Calculated properties

Task: estimate the HSE06 result for S in place of Si at the interface of C54-TiSi2(010) on Si(001) (1.35×10¹⁴ per cm²) (remark: an idealized interface; the same calculation in r2SCAN failed its lab check).
Answer: electron barrier 0.30 eV and hole barrier 0.85 eV

Task: estimate the r2SCAN+rVV10 result for the I-42m Zr3GeO8(101)/1L-WSe2 interface (remark: this method missed its lab check).
Answer: electronic permittivity of the film along the normal 4.86

Q: What does r2SCAN+rVV10 give for Ba(110) on ZrO2-ended BaZrO3(001) (cubic perovskite structure)?
A: The spacing is 2.00 Å.

Q: What does r2SCAN give for AlN(0001) with a Cr overlayer?
A: The interface energy is 2.81 J/m².

Q: What does r2SCAN with hybrid band edges give for a-Si0.6Nb0.4O2.2 deposited on GaN (remark: a learned potential made the glass; this method failed a lab check: barrier for electrons)?
A: The electron barrier is 1.656 eV.

Task: estimate the r2SCAN result for a-Al2O3 with a largely disordered AuZr metal gate, with 7 O/nm² at the interface (remark: a learned potential made the glass).
Answer: work function of the parted electrode 4.420 eV

Q: What does r2SCAN+rVV10 give for the Cmc21 BaMgF4(010)/I4/mmm Ba2ZnN2(110) interface?
A: The work of separation is 0.56 J/m², the shortest distance across is 2.76 Å and the interface dipole is 0.16 eV.

Q: What does r2SCAN+rVV10 give for the R-3m PdCoO2(01-12)/P63/mmc Ti2AlN(10-10) interface?
A: The work of separation is 2.18 J/m², the shortest distance across is 1.95 Å and the contact potential is 1.09 eV.

Q: What does r2SCAN+rVV10 give for Pm-3m RuAl(110) on Pca21 HfO2(110) (remark: this method failed a lab check: work of separation)?
A: The work of separation is 2.00 J/m².

Task: estimate the r2SCAN with hybrid band edges result for amorphous P0.6Ga0.4O2.1 on 4H-SiC (remark: a learned potential made the glass; this method failed a lab check: barrier for electrons).
Answer: electron barrier 2.474 eV

Task: estimate the r2SCAN+rVV10 result for the P63/mmc Hf(0001)/P-3m1 HfS2(0001) interface (remark: this method failed a lab check: work of separation).
Answer: work of separation 1.93 J/m²

Q: What does r2SCAN+rVV10 with HSE06 band edges give for a Ni(111) coating on ZrO2(101) (tetragonal zirconia type)?
A: The electron barrier is 1.93 eV.
In experiments on Ni on ZrO2 (cubic), the Schottky barrier for electrons is 2.04 eV (single crystal, (001) face, yttria-stabilised, about 0.5 monolayer Al at interface, from gap 5.80 eV minus hole barrier, XPS).

Q: What does r2SCAN+rVV10 give for P-4m2 AlInAs2(100) [zincblende (110)] on P63mc CuI(11-20)?
A: The work of separation is 0.53 J/m², the shortest distance across is 2.31 Å and the interface dipole is 0.44 eV.

Q: What does r2SCAN+rVV10 give for P63/mmc Ru(10-10) on I-42d ZnSnP2(101) (remark: this method failed a lab check: work of separation)?
A: The work of separation is 3.32 J/m².

Task: estimate the r2SCAN+rVV10 result for an Al(001) coating on monoclinic tungsten trioxide-type WO3(010).
Answer: spacing 1.04 Å

Q: What does r2SCAN with HSE06 band edges give for SiGe(110) with a VNi2Ga overlayer (remark: this method failed its lab check)?
A: The electron barrier is 0.52 eV and the hole barrier is 0.51 eV.

Task: estimate the r2SCAN+rVV10 result for the P63/mmc Zn(0001)/P63mc GaN(10-10) interface.
Answer: shortest distance across 1.96 Å and interface dipole -0.12 eV

Task: estimate the r2SCAN+rVV10 result for the R-3 La4Ti3O12(10-14)/F-43m AlAs(100) interface.
Answer: work of separation 1.95 J/m², shortest distance across 1.73 Å and interface dipole -2.68 eV

Q: What does r2SCAN with HSE06 band edges give for AlGaN2(10-10) with a CaAl2 overlayer (remark: this method failed its lab check)?
A: The electron barrier is 1.54 eV and the hole barrier is 2.64 eV.

Q: What does r2SCAN+rVV10 give for MoSeTe on Mo0.5W0.5Se2?
A: The binding energy is 17.50 meV/Å², the spacing is 3.739 Å and the interface dipole is -0.083 eV.

Task: estimate the r2SCAN result for AlGaN2(10-10) with a VPd2 overlayer.
Answer: interface energy 1.61 J/m²

Task: estimate the r2SCAN result for Si(001) with a HfSi overlayer, with Ca segregation.
Answer: interface energy 1.46 J/m²

Task: estimate the r2SCAN+rVV10 result for the C2/c Nb2O5(111)/R-3m YOF(0001) interface.
Answer: work of separation 0.96 J/m², shortest distance across 2.09 Å and interface dipole 0.52 eV

Q: What does r2SCAN+rVV10 give for the P63/mmc AuSn(10-11)/C2/m HgCdO2(100) interface?
A: The shortest distance across is 2.00 Å and the interface dipole is -0.31 eV.